DFT results

| compound | case | functional | remark | result |
|---|---|---|---|---|
| clean Si(100)-p(2×2) with buckled dimers | surface Si atom (bonded to 3 Si, and to N of the adsorbate; 0.4 Å below the adsorbate-free surface's top heavy atom) beside reacted SiH3(NiPr2) (split into C6H16NSi (on Si) and H (on Si)), areal coverage of 0.85 per square nanometer | r²SCAN ΔSCF on r²SCAN+rVV10 geometries | its lab check passed, but had no case like this; other products may be lower | Si 2p3/2 binding energy (referenced to the vacuum level of the adsorbate-free surface, calibrated to one measured line) 105.31 eV; ΔBE(Si 2p3/2) vs. the substrate peak 1.06 eV; Si 2p3/2 initial-state shift vs. the substrate line 0.98 eV; core-hole screening contribution to the Si 2p3/2 BE shift relative to the substrate signal 0.08 eV |
| α-cristobalite SiO2(101) with 4.9 Si-CH3 per nm² | - | r²SCAN ΔSCF on r²SCAN+rVV10 geometries | its lab check passed, but had no case like this | Si 2p3/2 core-level binding energy of an interior atom about 4 Å below the surface (relative to vacuum, calibrated against one experimental peak) 107.46 eV; O 1s core-level binding energy of an interior atom about 4 Å below the surface (relative to vacuum, calibrated against one experimental peak) 536.82 eV |